Simulation summary

Formula & Symmetry & System & Theory & Remark & Specific surface energy [J/m²] \\
\hline
calcium platinum aluminum silicide (CaPt₂AlSi) & #129 & (100) slab, 16.5 Å thin film & optB86b-vdW & doubtful: it includes the strain energy of another functional's geometry & 1.3 \\
CaRu2Ga3 & Cmcm & (110) surface, 6.0 Å film & DFT-PBEsol & - & 1.5 \\
TeO2 & Fdd2 & (010) surface, 13.2 Å film & PBEsol+D3(BJ) & doubtful: it includes the strain energy of another functional's geometry & 0.9 \\
ScAsTe(010) & #62 & 3.9 Å thin film & DFT-PBEsol & - & 0.8 \\
intermetallic Ti₂Fe(110) & #139 & 12.5 Å thin film & DFT-HSE06 & doubtful: it includes the strain energy of another functional's geometry & 2.3 \\
strontium uranium copper sulfide (Sr₂UCu₂S₅) & #12 & (010) slab, 5.9 Å thin film & DFT-PBEsol & - & 0.9 \\
intermetallic CaSc₂Pt₃(110) & #123 & 9.2 Å thin film & DFT-r2SCAN & - & 1.1 \\
intermetallic MnPt₃(0001) & #194 & 11.2 Å thin film & DFT-r2SCAN & - & 1.6 \\
Cu2ZrSSeTe & C2/m & (001) surface, 14.0 Å film & PET-OMAD-S+D3(BJ) (machine-learned potential) & - & 0.8 \\
intermetallic Ru₄FeIr₄(110) & #139 & 11.3 Å thin film & PET-OMat-S (machine-learned potential) & - & 3.1 \\
CuZn2P2O8 & P-1 & (001) surface, 18.4 Å film & vdW-DF-C09 & doubtful: it includes the strain energy of another functional's geometry & 0.7 \\
sodium nickel oxide (NaNiO₂) & #59 & (100) slab, 4.2 Å thin film & DFT-PBEsol & doubtful & 2.1 \\
vanadium niobium oxide (VNbO₄) & #88 & (001) slab, 12.6 Å thin film & DFT-HSE06 & doubtful: it includes the strain energy of another functional's geometry & 0.3 \\
Sr2NbN3 & C2/c & (001) surface, 12.5 Å film & DFT-PBEsol & - & 0.9 \\
intermetallic Fe₂Ir(001) & #12 & 11.7 Å thin film & DFT-PBEsol & - & 3.0 \\
Co₂P₂O₇(010) & #14 & 4.8 Å thin film & DFT-PBEsol & not the ground state & 0.7 \\
Ag2Nb3Se6Te & Amm2 & (010) surface, 5.1 Å film & DFT-PBEsol & - & 1.0 \\
cobalt molybdenum arsenide (CoMoAs₂) & #194 & (10-10) slab, 14.8 Å thin film & DFT-PBEsol & - & 1.8 \\
CsScS2 & R3m & (11-20) surface, 13.4 Å film & DFT-PBEsol & - & 0.4 \\
intermetallic Ti₃Nb₂(001) & #139 & 14.5 Å thin film & DFT-PBEsol & - & 1.8 \\
NbV2W3Mo6 & Cmmm & (010) surface, 4.7 Å film & DFT-HSE06 & doubtful: it includes the strain energy of another functional's geometry & 3.9 \\
vanadium nitride (VN) & #109 & (110) slab, 6.6 Å thin film & DFT-r2SCAN & - & 3.3 \\
titanium copper germanide (Ti₃Cu₄Ge₂) & #189 & (10-10) slab, 21.2 Å thin film & DFT-PBEsol & - & 2.2 \\
In₂GaTe₂Se(100) & #107 & 8.4 Å thin film & r2SCAN+D4 & - & 0.3 \\